formula	symmetry	system	lab value	theory	remark	result
ReTi₂B₂	P4/mbm	neutral native boron interstitial, 30-atom cell	-	PBEsol	-	density of states within about 0.4 eV of the Fermi energy 0.296 states/eV per atom
Al₄Ni₃	C2/m	-	-	PBEsol	-	cell volume per atom 14.0 Å^3/atom
Cd₄S₃O	P4̄3m	-	-	PBEsol	-	cell volume per atom 22.2 Å^3/atom
rock-salt titanium mononitride (001)	-	18.9 Å film	-	PBE	-	density of states within about 0.2 eV of the Fermi energy 0.404 states/eV per atom
VMnLiO₄	Cmcm	nitrogen on the oxygen site (4-fold site), 12.5% N	-	PBEsol	not the ground state; doubtful	calculated widest gap in the density of states around E_F 0.228 eV
ordered MgS₀.₆Se₀.₄ (112̄0)	R3m	8.2 Å film	-	HSE06	-	calculated minimum direct band gap 3.982 eV
rhodochrosite (manganese(II) carbonate)	-	iron on the manganese site, 1 in 8	-	PBE	-	M_tot per cell 1 μB; maximum spin magnetic moment on a single atom 4.495 μB
Cd₅S₃SeTe	R3m	-	-	PBE	doubtful: so small a gap may close between the k-points	calculated E_g 0.02 eV
hexagonal close-packed platinum (112̄0)	-	8.3 Å film	Pt (Fm-3m): mean surface energy 2.28 J/m² (at the melting point)	RPBE	doubtful: it includes the strain energy of another functional's geometry	surface energy 1.84 J/m2
ordered MgS₀.₅Te₀.₅ (112̄0)	P3m1	8.6 Å film	-	r²SCAN	doubtful: it includes the strain energy of another functional's geometry	surface energy 0.36 J/m2
PtRhO₄ (010)	Cmmm	6.4 Å film	-	PBEsol	-	density of states within about 0.2 eV of the Fermi energy 0.658 states/eV per atom
SnPtCdLi (110)	F4̄3m	6.9 Å film	-	r²SCAN	-	surface energy 0.76 J/m2
NiCoGe₂ (010)	Pmc2₁	6.0 Å film	-	PBE	-	surface energy 1.81 J/m2
GaPN₂O	Cm	-	-	PBEsol	-	lattice constant a 5.346 Å; unit-cell edge length b 8.782 Å; unit-cell parameter c 5.045 Å; calculated density 4.060 g/cm^3; average distance from each atom to its closest neighbor 1.653 Å; conventional unit cell angle β 91.31 deg
Pt₂Si (diplatinum silicide)	P31m	-	-	PBE	-	density of states within about 0.4 eV of the Fermi energy 0.199 states/eV per atom
PtNiSi2	Pmc21	(010) surface, 5.9 Å film	-	PBE	-	workfunction 4.74 eV
EuB₆ (europium hexaboride)	Pm3̄m	(110) face, 14.6 Å film	-	PBEsol	-	maximum spin magnetic moment on a single atom 6.642 μB
ordered Hf₀.₅Zr₀.₅Se₂	C2/m	two-dimensional crystal, 2 layers	-	PBE0@PBE	doubtful: the step to a band edge, which was taken from another method's bands, may not hold here	conduction band minimum below the vacuum level 4.50 eV
L12 ZnPt₃	-	neutral platinum-on-zinc antisite, 32-atom cell	-	PBEsol	-	avg. 1NN radial relaxation around the defect (+ outward, − inward) 0.011 Å; largest host-atom relaxation distance 0.011 Å
MgZnTe2	R3m	(11-20) surface, 8.8 Å film	-	PBE0@PBE	-	calculated minimum direct band gap 3.631 eV
ScAlNb2O8	C222	-	-	PBEsol	doubtful	hole effective mass (harmonic mean over directions) 3.607 m_0
PbCdPt	P4/nmm	-	-	PBE	-	bulk modulus B 72 GPa
cubic BaSnO3	Pm-3m	neutral Sn vacancy, 40-atom cell	-	PBE	doubtful: the moment doesn't fit the electron count, so bands are partly filled on this k-mesh	M_tot per cell 3.333 μB; maximum spin magnetic moment on a single atom 0.298 μB
ordered GaSe₀.₅S₀.₅	R3m	two-dimensional crystal, 1 layer	-	optB88-vdW	doubtful	conduction band minimum below the vacuum level 4.29 eV